Simulation summary

Crystal & Case & Theory & Remark & Core-level Co 2p3/2 binding energy (from the Fermi level, calibrated to one measured line) [eV] \\
\hline
bare CoSi$_{2}$(111) slab whose topmost trilayer is Si–Co–Si & surface Co atom (bonded to 7 Si, and to 2 C of the adsorbate; 0.2 Å below the adsorbate-free surface's top heavy atom) beside intact adsorbed hexafluoroacetylacetone (enol), θ = 0.91 nm⁻² & r2SCAN ΔSCF on r2SCAN+rVV10 geometries & its lab check passed, but had no case like this; its calibration, in a metal, may not carry over & 778.70 \\
pristine cobalt (0001) substrate & surface Co atom (bonded to 9 Co; level with the surface's top heavy atom; one of 16 alike) & r2SCAN ΔSCF on r2SCAN+rVV10 geometries & its calibration, in a metal, may not carry over; about the mean of a spin-split line & 778.28 \\